strontium platinum oxide SrPtO3 (space group Cmcm, No. 63) | r2SCAN+D3(BJ) | formation energy: -1.77 eV per atom
ordered Hf1.5Zr0.5Si (space group Fmm2, No. 42) | SCAN | DOS near EF (about ±0.4 eV): 0.425 states/eV per atom
PtIn2 (space group Fm-3m), +2.4% biaxial strain in the (111) plane, other dimensions held | r²SCAN | lowest ω_opt(Γ) (< 0 if imaginary): 116.7 cm^-1
Ir3In intermetallic (space group Pm-3m, No. 221) | GGA-PBEsol | bulk elastic modulus: 279 GPa